DFT results

When RbCOF3 (space group P21/c) is calculated with r²SCAN shifted to the HSE06 gap, the n(0) is 1.42, the high-frequency relative permittivity is 2.01, the real refractive index (589 nm) is 1.42, the static electronic birefringence is 0.028, the optical birefringence at 589 nm is 0.029 and the Abbe coefficient is 110.
When vanadium(IV) sulfate (space group P1, No. 1) is calculated with r²SCAN+U shifted to the HSE06 gap, the n(0) is 1.93, the high-frequency relative permittivity is 3.74, the real refractive index (589 nm) is 2.08, the static electronic birefringence is 0.127, the optical birefringence at 589 nm is 0.175 and the direct absorption edge (α = 1 μm⁻¹) is 2.42 eV.
When strontium tantalum oxynitride (space group Ima2, No. 46) is calculated with r²SCAN shifted to the HSE06 gap, the n(0) is 2.50, the high-frequency relative permittivity is 6.25, the real refractive index (589 nm) is 2.79, the static electronic birefringence is 0.520, the optical birefringence at 589 nm is 0.973 and the direct absorption edge (α = 1 μm⁻¹) is 1.85 eV.
When C3H3KN10O2 (space group P-1) is calculated with r²SCAN+rVV10 shifted to the HSE06 gap, the n(0) is 1.79, the high-frequency relative permittivity is 3.22, the real refractive index (589 nm) is 1.84, the static electronic birefringence is 0.615, the optical birefringence at 589 nm is 0.683 and the Abbe coefficient is 22.
When C6H5FN2O4 (space group Pc, No. 7) is calculated with r²SCAN+rVV10 shifted to the HSE06 gap, the n(0) is 1.62, the high-frequency relative permittivity is 2.64, the real refractive index (589 nm) is 1.66, the static electronic birefringence is 0.325, the optical birefringence at 589 nm is 0.369 and the Abbe coefficient is 26.
When Rb3PrTm2Te6 (space group C2/m, No. 12) is calculated with r²SCAN+rVV10 shifted to the HSE06 gap, the n(0) is 2.47, the high-frequency relative permittivity is 6.09, the real refractive index (589 nm) is 2.76, the static electronic birefringence is 0.157, the optical birefringence at 589 nm is 0.284 and the direct absorption edge (α = 1 μm⁻¹) is 2.82 eV.
When ordered Ba0.75Sr0.25Po (space group Cmmm, No. 65) is calculated with r²SCAN shifted to the HSE06 gap with spin–orbit coupling, the n(0) is 2.55, the high-frequency relative permittivity is 6.50, the real refractive index (589 nm) is 3.11, the static electronic birefringence is 0.002, the optical birefringence at 589 nm is 0.018 and the direct absorption edge (α = 1 μm⁻¹) is 1.89 eV.
When Ag3RuF7 (space group Cm) is calculated with r²SCAN shifted to the HSE06 gap, the n(0) is 1.91, the high-frequency relative permittivity is 3.65, the real refractive index (589 nm) is 2.01, the static electronic birefringence is 0.083, the optical birefringence at 589 nm is 0.132 and the direct absorption edge (α = 1 μm⁻¹) is 2.61 eV.
When CdHPO3 (space group R-3) is calculated with r²SCAN shifted to the HSE06 gap, the n(0) is 1.70, the high-frequency relative permittivity is 2.88, the real refractive index (589 nm) is 1.72, the static electronic birefringence is 0.001, the optical birefringence at 589 nm is 0.001 and the Abbe coefficient is 55.
We ran r²SCAN shifted to the HSE06 gap on Rb5SiO4(OH) (space group C2/m) and found that its n(0) is 1.61, its high-frequency relative permittivity is 2.59, its real refractive index (589 nm) is 1.63, its static electronic birefringence is 0.007, its optical birefringence at 589 nm is 0.009 and its Abbe coefficient is 48.
When GdYH2I4 (space group P-6m2, No. 187) is calculated with r²SCAN+rVV10 shifted to the HSE06 gap, the n(0) is 2.23, the high-frequency relative permittivity is 4.98, the real refractive index (589 nm) is 2.31, the static electronic birefringence is 0.017, the optical birefringence at 589 nm is 0.025 and the Abbe coefficient is 21.
We ran r²SCAN+rVV10 shifted to the HSE06 gap on C10H24Ga2I6P2 (space group P-1, No. 2) and found that its n(0) is 1.86, its high-frequency relative permittivity is 3.46, its real refractive index (589 nm) is 1.91, its static electronic birefringence is 0.097, its optical birefringence at 589 nm is 0.112 and its Abbe coefficient is 24.
When Pb(AsF6)F (space group P-1, No. 2) is calculated with r²SCAN+rVV10 shifted to the HSE06 gap, the n(0) is 1.63, the high-frequency relative permittivity is 2.64, the real refractive index (589 nm) is 1.64, the static electronic birefringence is 0.026, the optical birefringence at 589 nm is 0.027 and the Abbe coefficient is 56.
When CH5O3P (space group P21/c) is calculated with r²SCAN+rVV10 shifted to the HSE06 gap, the n(0) is 1.53, the high-frequency relative permittivity is 2.33, the real refractive index (589 nm) is 1.54, the static electronic birefringence is 0.004, the optical birefringence at 589 nm is 0.005 and the Abbe coefficient is 81.
We ran r²SCAN shifted to the HSE06 gap on scandium oxyfluoride (space group P2_1/c, No. 14) and found that its n(0) is 1.78, its high-frequency relative permittivity is 3.15, its real refractive index (589 nm) is 1.80, its static electronic birefringence is 0.073, its optical birefringence at 589 nm is 0.079 and its Abbe coefficient is 46.
When Li2MnTiO4 (space group I-4m2, No. 119) is calculated with r²SCAN+U shifted to the HSE06 gap, the n(0) is 2.20, the high-frequency relative permittivity is 4.85, the real refractive index (589 nm) is 2.50, the static electronic birefringence is 0.093, the optical birefringence at 589 nm is 0.074 and the direct absorption edge (α = 1 μm⁻¹) is 2.30 eV.
When Ag(NO3)2 (space group P21/c) is calculated with r²SCAN+rVV10 shifted to the HSE06 gap, the n(0) is 2.04, the high-frequency relative permittivity is 4.15, the real refractive index (589 nm) is 2.40, the static electronic birefringence is 0.157, the optical birefringence at 589 nm is 0.466 and the direct absorption edge (α = 1 μm⁻¹) is 2.26 eV.
We ran r²SCAN shifted to the HSE06 gap on Na2In(CO3)(PO4) (space group P21/m) and found that its n(0) is 1.56, its high-frequency relative permittivity is 2.44, its real refractive index (589 nm) is 1.58, its static electronic birefringence is 0.075, its optical birefringence at 589 nm is 0.078 and its Abbe coefficient is 62.
We ran r²SCAN+rVV10 shifted to the HSE06 gap on indium sulfide bromide (space group P3m1, No. 156) and found that its n(0) is 2.27, its high-frequency relative permittivity is 5.17, its real refractive index (589 nm) is 2.38, its static electronic birefringence is 0.082, its optical birefringence at 589 nm is 0.087 and its Abbe coefficient is 15.
We ran r²SCAN+rVV10 shifted to the HSE06 gap on CdIn2Se4 (space group I-42m) and found that its n(0) is 2.58, its high-frequency relative permittivity is 6.68, its real refractive index (589 nm) is 2.87, its static electronic birefringence is 0.015, its optical birefringence at 589 nm is 0.083 and its direct absorption edge (α = 1 μm⁻¹) is 1.78 eV.
When LaCe2UO8 (space group Pmmm, No. 47) is calculated with r²SCAN+U shifted to the HSE06 gap, the n(0) is 2.30, the high-frequency relative permittivity is 5.31, the real refractive index (589 nm) is 2.47, the static electronic birefringence is 0.151, the optical birefringence at 589 nm is 0.165 and the direct absorption edge (α = 1 μm⁻¹) is 2.31 eV.
We ran r²SCAN+rVV10 shifted to the HSE06 gap on CdAlCl4 (space group P-1) and found that its n(0) is 1.81, its high-frequency relative permittivity is 3.28, its real refractive index (589 nm) is 1.86, its static electronic birefringence is 0.097, its optical birefringence at 589 nm is 0.134 and its Abbe coefficient is 21.
When Na3LiTeO5 (space group P-1) is calculated with r²SCAN shifted to the HSE06 gap, the n(0) is 1.69, the high-frequency relative permittivity is 2.87, the real refractive index (589 nm) is 1.72, the static electronic birefringence is 0.040, the optical birefringence at 589 nm is 0.045 and the Abbe coefficient is 40.
We ran r²SCAN+rVV10 shifted to the HSE06 gap on CsPaBr6 (space group R-3m, No. 166) and found that its n(0) is 1.83, its high-frequency relative permittivity is 3.34, its real refractive index (589 nm) is 1.89, its static electronic birefringence is 0.001, its optical birefringence at 589 nm is 0.001 and its Abbe coefficient is 16.
When LaCuTe2 (space group P-42_1m, No. 113) is calculated with r²SCAN+rVV10 shifted to the HSE06 gap, the n(0) is 2.96, the high-frequency relative permittivity is 8.74, the real refractive index (589 nm) is 3.69, the static electronic birefringence is 0.194, the optical birefringence at 589 nm is 0.323 and the direct absorption edge (α = 1 μm⁻¹) is 2.00 eV.
When Tl4Dy3ErS8 (space group R-3m, No. 166) is calculated with r²SCAN+rVV10 shifted to the HSE06 gap, the n(0) is 2.58, the high-frequency relative permittivity is 6.68, the real refractive index (589 nm) is 2.76, the static electronic birefringence is 0.081, the optical birefringence at 589 nm is 0.101 and the direct absorption edge (α = 1 μm⁻¹) is 3.27 eV.
When C7H6N2S2 (space group P2_1/c, No. 14) is calculated with r²SCAN+rVV10 shifted to the HSE06 gap, the n(0) is 2.00, the high-frequency relative permittivity is 3.99, the real refractive index (589 nm) is 2.10, the static electronic birefringence is 0.235, the optical birefringence at 589 nm is 0.296 and the Abbe coefficient is 12.
When Rb4VS4 (space group P4_2/nmc, No. 137) is calculated with r²SCAN+rVV10 shifted to the HSE06 gap, the n(0) is 1.90, the high-frequency relative permittivity is 3.61, the real refractive index (589 nm) is 2.09, the static electronic birefringence is 0.011, the optical birefringence at 589 nm is 0.071 and the direct absorption edge (α = 1 μm⁻¹) is 2.07 eV.
We ran r²SCAN shifted to the HSE06 gap on FrSbO(OH)4 (space group P-1, No. 2) and found that its n(0) is 1.64, its high-frequency relative permittivity is 2.70, its real refractive index (589 nm) is 1.66, its static electronic birefringence is 0.019, its optical birefringence at 589 nm is 0.020 and its Abbe coefficient is 57.
When Hf3TeCl7 (space group Cm, No. 8) is calculated with r²SCAN+rVV10 shifted to the HSE06 gap, the n(0) is 2.28, the high-frequency relative permittivity is 5.19, the real refractive index (589 nm) is 2.50, the static electronic birefringence is 0.230, the optical birefringence at 589 nm is 0.209 and the direct absorption edge (α = 1 μm⁻¹) is 1.21 eV.
We ran r²SCAN+rVV10 shifted to the HSE06 gap on Cs2Pt3S4 (space group Fmmm, No. 69) and found that its n(0) is 2.47, its high-frequency relative permittivity is 6.12, its real refractive index (589 nm) is 2.66, its static electronic birefringence is 0.156, its optical birefringence at 589 nm is 0.136 and its Abbe coefficient is 8.5.
When KSrNbSe4 (space group P2_1/m, No. 11) is calculated with r²SCAN+rVV10 shifted to the HSE06 gap, the n(0) is 2.39, the high-frequency relative permittivity is 5.70, the real refractive index (589 nm) is 2.64, the static electronic birefringence is 0.089, the optical birefringence at 589 nm is 0.148 and the direct absorption edge (α = 1 μm⁻¹) is 2.69 eV.